{"formula": "clean InP(110) surface with an adsorbed Ag_4 cluster", "case": "lowest total energy among the structures sampled, no cluster-surface reaction", "xc": "r2SCAN+rVV10", "remark": "this method missed its lab check; an atom lies within the surface; includes a change of depth between the clusters", "energy required to detach a single atom from the cluster onto the bare surface as an isolated adatom [eV]": 0.90, "E_2 + E_2 − EN (adsorbed clusters, N the total number of atoms) [eV]": 0.10}